Computed values

According to HSE06 on r2SCAN geometries, a Zn atom (bonded to 4 O at 1.94 to 2.07 Å) in InGaZnO₄ (amorphous) (sample 8, generated by quenching, no defect introduced) (remark: such values missed their lab check; a learned potential made the glass) has a ⁶⁷Zn quadrupolar coupling constant C_Q of 25.1 MHz.
According to r2SCAN+rVV10, one Bi atom on free-standing monolayer h-BN with a single B vacancy whose 3 rim atoms are replaced by O (at the transition state for passing through) has a sheet deformation energy of 8.17 eV.
At the PBE0-D3(BJ)//ωB97X-D3(BJ) level, the gas-phase dissociative electron attachment e⁻ + GaMe2Ph → GaMePh⁻ + CH3 (remark: not checked against measurements) shows a thermodynamic threshold (T = 0 K) of 2.01 eV.
At the transition-state theory on RPBE with PBEsol's prefactor level, a single Ru adatom at an A step (with a square microfacet), with Cu in every third site of its edge, of Ru(0001) (remark: the same calculation in r2SCAN+rVV10 missed its lab check on barriers; the added element's arrangement is assumed) shows a hopping rate per path along the step edge, at its foot, at 25 °C of 2.2e-12 s⁻¹, a hopping rate per path along the step edge, at its foot, at 100 °C of 1.8e-07 s⁻¹, a hopping rate per path along the step edge, at its foot, at 250 °C of 0.073 s⁻¹ and a hopping rate per path along the step edge, at its foot, at 400 °C of 93 s⁻¹.